Calculated properties

| Compound | Symmetry | Case | Method | ω at 50% κph accumulation (100 nm grains) [1/cm] | ω at 90% κph accumulation (100 nm grains) [1/cm] |
|---|---|---|---|---|---|
| MgSeO₄ | Cmcm | at a temperature of 600 K | r2SCAN | 102 | 259 |
| SmKTe₂ | R-3m | at a temperature of 300 K | r2SCAN+rVV10 | 55 | 110 |
| BaMnAs₂O₈ | C2/m | at a temperature of 600 K | r2SCAN+U | 167 | 493 |
| Ca₂SF₂ | P-3m1 | at a temperature of 300 K | r2SCAN | 124 | 239 |
| BaNaP | P-62m | at a temperature of 600 K | r2SCAN+rVV10 | 47 | 144 |
| Cu2FeAsO6 | P1 | at 300 K | r2SCAN+U | 94 | 222 |
| Cu3TaTeSe3 | R3m | at 600 K | r2SCAN | 36 | 63 |
| SmPS | Pnma | at a temperature of 300 K | r2SCAN | 78 | 172 |